* Y dissolved interstitially in a-SiCN:H with 21% H, charge +3, mean over cells' lowest sites: r²SCAN (remark: this method missed its lab check; the glass is a bond-switching model; the guest binds to a flaw of the glass in some cells) d_NN of Y 2.21 Å